Calculated properties

r²SCAN gives a freestanding sheet of monoclinic MgP2TiS6 (space group C2) (number of layers: 1) (remark: not the ground state) a magnetic moment of 0.20 μB per atom.

HSE06 predicts that triclinic Sn4S3O5 (space group P1) has a calculated VBM–CBM gap of 0.80 eV.

GGA-PBEsol gives a neutral vacant aluminum site (Va_Al) in orthorhombic ordered Sc0.5Al0.5N (space group Pna2_1) (cell size N_atoms = 32) a total magnetization of the cell of 0.998 μ_B and a maximum site-projected spin moment of 0.226 μ_B.

PW91 gives a neutral native lithium interstitial (Li_i) in rhombohedral Li6AgZn (space group R-3m) (pure-element reservoirs, 32-atom supercell) (remark: doubtful: it includes the strain energy of another functional's geometry) an energy of formation of 0.97 eV.

PBE+rVV10L gives a freestanding sheet of rhombohedral Pt2PBr (space group R3m) (thickness of 3 layers) (remark: doubtful) a CBM depth below vacuum of 5.46 eV.

GGA-PBEsol predicts that tetragonal RuCoAl2(110) (space group P4/mmm) (4.1 Å slab) has a density of states within about 0.2 eV of the Fermi energy of 1.446 states/eV per atom.

LDA predicts that a sheet of SrFI (space group P4/nmm) (1 layer) (remark: doubtful) has a hole effective mass (harmonic mean over directions) of 0.784 m_e.

GGA-PBEsol gives the (111) surface of NiSi2 (space group Fm-3m) (6.2 Å film) a density of states within about 0.2 eV of the Fermi energy of 0.441 states/eV per atom.

GGA-PBE gives rhombohedral Al2CTe(11-20) (space group R3m) (7.3 Å slab) a CBM depth below vacuum of 3.84 eV.

r²SCAN predicts that tetragonal HfVSi(100) (space group P4/nmm) (5.4 Å slab) has a density of states within about 0.2 eV of the Fermi energy of 0.879 states/eV per atom.

WC predicts that orthorhombic Cs4HFI2 (space group Cmmm) has a CBM effective mass of 0.60 m_e.

GGA-PBEsol gives the (110) surface of RuNiAl2 (space group P4/mmm) (4.2 Å film) a ⟨dNN⟩ of 2.467 Å, a film thickness (nucleus to nucleus) of 2.120 Å and a min. internuclear distance of 2.445 Å.

LDA predicts that hexagonal Ca4As2Se (space group P-6m2) has a CBM effective mass of 0.18 m_e.

r²SCAN gives tetragonal Na4Li2MnCl8 (space group I4/mmm) a maximum site-projected spin moment of 4.455 μ_B.

HSE06@PBE predicts that a freestanding sheet of rhombohedral B2CSe (space group R3m) (number of layers: 1) (remark: doubtful) has a CBM depth below vacuum of 2.75 eV.

revPBE predicts that a neutral vacant aluminum site (Va_Al) (next to 8 Al and 4 Rh) in hexagonal Rh2Al5 (space group P6_3/mmc) (cell size N_atoms = 28) has a density of states within about 0.4 eV of the Fermi energy of 0.309 states/eV per atom.

PW91 gives rutile tin dioxide(100) (space group P4_2/mnm) (4.8 Å slab) a CBM depth below vacuum of 6.36 eV. Experiment gives SnO2 (P42/mnm) an electron affinity of 4.8 eV.

optB88-vdW predicts that hexagonal ScCd3(0001) (space group P6_3/mmc) (7.4 Å slab) (remark: doubtful: it includes the strain energy of another functional's geometry) has a surface energy of 1.10 J m⁻².

PBEsol+D3(BJ) predicts that neutral hydrogen at an interstitial site (H_i) in orthorhombic lithium magnesium nitride (LiMgN) (space group Pnma) (pure-element reservoirs, 24-atom supercell) (remark: doubtful: it includes the strain energy of another functional's geometry) has an energy of formation of 1.68 eV.

MACE-MPA-0 (machine-learned potential) predicts that orthorhombic InAl6P5As2 (space group Imm2) has a formation energy of -0.53 eV atom⁻¹.

r2SCAN+rVV10 gives a freestanding sheet of CdCl2-type cobalt chloride (number of layers: 1) a CBM depth below vacuum of 5.34 eV.

GGA-PBEsol gives TaW2N3 (space group P31c) a density of states within about 0.4 eV of the Fermi energy of 0.451 states/eV per atom.

HSEsol predicts that a (100) slab of potassium tetrafluoroaluminate (KAlF4) (roughly 7 angstroms thick, using the ordered phase's crystallographic axes, outermost fluorine atoms replaced by bromine) has a CBM depth below vacuum of 2.19 eV.

GGA-PBEsol gives Al3InB2N6 (space group P1) a static relative permittivity of 10.5.